Computed values

r2SCAN+rVV10 gives Pb3SnSe2S2 (space group C2/m) a mixing enthalpy with respect to C2/m Pb3SnS4 and C2/m Pb3SnSe4 of 6.769 meV per atom.

rVV10 predicts that TiWS2Se2 (space group Cm) has a formation enthalpy of -0.85 eV/atom.

HISS gives α-SeO2 (-3% (001) biaxial strain, out-of-plane dimension fixed) a calculated band gap of 5.80 eV.

r2SCAN+D3(BJ) predicts that ZrS3 (space group P21/m) (uniaxially strained by +2.25% along [100], zero transverse strain) has a lowest zone-centre optic mode frequency (negative when imaginary) of 81.68 cm^-1.